Simulation summary

We ran SevenNet-l3i5 (machine-learned potential) on NbMo3O8 (space group C222) and found that its bulk modulus is 140 GPa.

When spinel ZnIn2S4 is calculated with GGA-PBEsol, the bulk modulus is 77 GPa.

When TaWMo2 (space group Fm-3m) is calculated with GGA-PBE, the bulk modulus is 257 GPa.

We ran GGA-PBEsol on rock salt YAs (space group Fm-3m) and found that its bulk modulus is 83 GPa.

When marshite (CuI) is calculated with PBE+U, the bulk modulus is 32 GPa. As measured, CuI (F-43m) has a bulk modulus of 35.5 GPa.

We ran PET-OMAD-S (machine-learned potential) on NbC (space group P63/mmc) and found that its bulk modulus is 277 GPa. Experimentally, NbC (Fm-3m) has a bulk modulus of 296 GPa.

We ran PET-OMat-S (machine-learned potential) on ZrSiGe2 (space group Amm2) and found that its bulk modulus is 84 GPa.

We ran PET-MAD-S 1.6 (machine-learned potential) on In4AlN2Sb3 (space group R3m) and found that its bulk modulus is 59 GPa.

When Mg3ZnSi2O8 (space group Pmc2_1) is calculated with SevenNet-l3i5 (machine-learned potential), the bulk modulus is 119 GPa.

We ran DFT-LDA on InGa2PAs2 (space group P3m1) and found that its bulk modulus is 71 GPa.

When IrPdSi2 (space group Pmc2_1) is calculated with PET-OMat-S (machine-learned potential), the bulk modulus is 177 GPa.

When TiP (space group Fm-3m) is calculated with GGA-PBEsol, the bulk modulus is 149 GPa.